DFT results

Si₀.₅Ge₀.₅(100) with 19.6 O atoms per nm² adsorbed onto its 2×1 phase of doubly H-occupied dimers (one H on each atom), 1.23 nm² cell / r2SCAN+rVV10 (remark: a rebuilt layer, which a real surface needn't reach; one random arrangement of the alloy; this method missed its lab check on level shifts) / shift of the vacuum level from the unmodified surface (against the potential deep in the slab): 0.30 eV
InP (110) surface, bare before adsorption, with 2.7 × 10¹⁴ Cl atoms/cm² adsorbed, 1.47 nm² cell / RPBE//r2SCAN+rVV10 (remark: a rebuilt layer, which a real surface needn't reach; r2SCAN+rVV10 missed its lab check on level shifts) / shift of the vacuum level from the unmodified surface (against the potential deep in the slab): 0.73 eV
Br-substituted hydroxylated β-Ga₂O₃(010) (5.8 OH/nm² replaced, out of 5.8 terminal and 5.8 bridging OH/nm²), 1.37 nm² cell / HSE06//r2SCAN+rVV10 / shift of the vacuum level from the unmodified surface (against the potential deep in the slab): 1.14 eV
rearranged OH-bearing amorphous InGaZnO₄ slab with 0.9 Cl atoms per nm² in place of OH, 1.16 nm² cell / RPBE//r2SCAN+rVV10 (remark: one patch of a glass that a learned potential made) / shift of the vacuum level from the unmodified surface (against the potential deep in the slab): 0.50 eV
partially Cl-substituted Si(110):H (one H per top Si atom, 9.6 H nm⁻² exchanged for Cl), 1.25 nm² cell / RPBE//r2SCAN+rVV10 (remark: r2SCAN+rVV10 missed its lab check on level shifts) / shift of the vacuum level from the unmodified surface (against the potential deep in the slab): 1.13 eV
initially bare AlN(101̄0) after substitution of 2.2 N per nm², each by 3 Cl, 0.93 nm² cell / r2SCAN+rVV10 / shift of the vacuum level from the unmodified surface (against the potential deep in the slab): 1.76 eV
HCl-adsorbed a-HfO₂ (15.1 HCl/nm², initially bare surface), 1.20 nm² cell / rev-vdW-DF2//r2SCAN+rVV10 (remark: a rebuilt layer, which a real surface needn't reach; one patch of a glass that a learned potential made) / shift of the vacuum level from the unmodified surface (against the potential deep in the slab): 0.98 eV
rearranged OH-bearing amorphous Al₂O₃ slab with 1.8 Cl atoms per nm² in place of OH, 1.11 nm² cell / HSE06//r2SCAN+rVV10 (remark: a rebuilt layer, which a real surface needn't reach; one patch of a glass that a learned potential made) / shift of the vacuum level from the unmodified surface (against the potential deep in the slab): 1.45 eV
hydroxylated rutile SnO2(110), with 4.7 terminal OH and 4.7 bridging OH per nm², after adsorbing 0.8 HF per nm², 1.29 nm² cell / r2SCAN+rVV10 (remark: sensitive to the slab's thickness) / shift of the vacuum level from the unmodified surface (against the potential deep in the slab): 0.09 eV
wurtzite-structure ZnO (101̄0) facet taken from the bare state to a surface loading of 6.0 H atoms per nm², 1.34 nm² cell / rev-vdW-DF2//r2SCAN+rVV10 / shift of the vacuum level from the unmodified surface (against the potential deep in the slab): -0.40 eV
4H-SiC(0001), with one H on each top Si atom, after adsorbing 12.2 O per nm², 0.98 nm² cell / RPBE//r2SCAN+rVV10 (remark: a rebuilt layer, which a real surface needn't reach; on the hexagonally stacked one of this polytype's two terraces; r2SCAN+rVV10 missed its lab check on level shifts) / shift of the vacuum level from the unmodified surface (against the potential deep in the slab): -2.26 eV
Si₃N₄(101̄0) (β phase, clean surface + 2.3 adsorbed HF per nm²), 1.32 nm² cell / r2SCAN+rVV10 (remark: a rebuilt layer, which a real surface needn't reach) / shift of the vacuum level from the unmodified surface (against the potential deep in the slab): -0.29 eV
initially bare Ge(100), with buckled dimers (p(2×2)), after adsorbing 3.1 F per nm², 1.28 nm² cell / r2SCAN+rVV10 (remark: this method missed its lab check on level shifts) / shift of the vacuum level from the unmodified surface (against the potential deep in the slab): 1.14 eV
m-ZrO₂(1̄11), clean before modification, with 5.3 O nm⁻² converted to 2 F each, 1.33 nm² cell / rev-vdW-DF2//r2SCAN+rVV10 / shift of the vacuum level from the unmodified surface (against the potential deep in the slab): 1.74 eV
initially bare anatase TiO2(101), after replacing 5.2 O per nm² by S, 1.16 nm² cell / r2SCAN+rVV10 / shift of the vacuum level from the unmodified surface (against the potential deep in the slab): 0.78 eV
α-cristobalite SiO2(101) with 4.9 single silanols per nm², after adsorbing 2.5 HF per nm², 1.63 nm² cell / RPBE//r2SCAN+rVV10 / shift of the vacuum level from the unmodified surface (against the potential deep in the slab): 0.51 eV
monolayer MoS2, after replacing 11.5 S per nm² by Cl, 1.40 nm² cell / r2SCAN+rVV10 / shift of the vacuum level from the unmodified surface (against the potential deep in the slab): -1.21 eV
initially bare α-MoO3(010), after replacing 0.8 O per nm² by 2 F each, 1.29 nm² cell / r2SCAN+rVV10 (remark: the slab may be too thin) / shift of the vacuum level from the unmodified surface (against the potential deep in the slab): -0.05 eV
hydroxyl-terminated bixbyite In₂O₃(111) (3.4 bridging OH nm⁻²) with an additional 1.1 HCl nm⁻² adsorbed, 1.78 nm² cell / RPBE//r2SCAN+rVV10 (remark: a rebuilt layer, which a real surface needn't reach) / shift of the vacuum level from the unmodified surface (against the potential deep in the slab): 0.68 eV
fluorinated MgO(111), with 13.1 bridging F per nm², after replacing 2.2 O per nm² by 2 F each, 0.92 nm² cell / r2SCAN+rVV10 (remark: a rebuilt layer, which a real surface needn't reach) / shift of the vacuum level from the unmodified surface (against the potential deep in the slab): -1.41 eV
hydroxyl-terminated bixbyite Y₂O₃(111) (3.1 bridging OH nm⁻²) with an additional 3.1 HF nm⁻² adsorbed, 1.94 nm² cell / RPBE//r2SCAN+rVV10 (remark: a rebuilt layer, which a real surface needn't reach) / shift of the vacuum level from the unmodified surface (against the potential deep in the slab): -0.36 eV